First-principles data

AlN in P63mc, wurtzite structure, in shear on (10-11) along [-12-10], other stresses relaxed / DFT (r2SCAN) / volume change (at 1.4% shear strain) 0.0 % / volume change (at 3.5% shear strain) 0.0 % / volume change (at 7% shear strain) -0.1 % / volume change (at 10.5% shear strain) -0.3 % / volume change (at 14% shear strain) -0.6 % / volume change (at 17.5% shear strain) -1.0 %
reaction TaCl5(g) + 13/2 SiHCl3(g) → TaSi2(s) + 9/2 SiCl4(g) + 13/2 HCl(g) / rev-vdW-DF2 (remark: this method missed its lab check, putting depositions too far uphill) / electronic reaction energy 3.69 eV / reaction free energy with each gas at 1 bar (200 °C) 1.89 eV / reaction free energy with each gas at 1 bar (300 °C) 1.54 eV / reaction free energy with each gas at 1 bar (400 °C) 1.19 eV
ZrHfO4 in Pc, La at the Zr position, polar orthorhombic phase, Hf and Zr in alternate (001) planes, charge +1, spin 1, about C1 symmetry, nucleus: Hf with 7 O at 2.02 to 2.31 Å, 5.14 Å from the atom with the most spin / hybrid DFT (HSE06) (remark: a lower, rearranged state exists; the defect's images may have set the spin's place; the isotropic part lacks core polarization) / isotropic ¹⁷⁷Hf hyperfine coupling a -12.9 MHz / axial ¹⁷⁷Hf hyperfine coupling b (A∥ = a + 2b) -0.53 MHz
OH-covered Cu2O(100) (5.6 bridging OH per nm²), a model for native Cu oxide, reaction O-H* + HfCp2Cl2 → O-Hf(C5H5)2Cl* + HCl (HfCp2Cl2 = dichlorobis(cyclopentadienyl)hafnium), 1.43 nm² supercell, gas pressure 10 Pa / transition-state theory on optB88-vdW//r2SCAN+rVV10 (remark: not checked against measurements) / Arrhenius activation energy of desorption of the gaseous product (250 °C) 0.27 eV / log10 of the rate constant of desorption of the gaseous product in s⁻¹ (250 °C) 12.8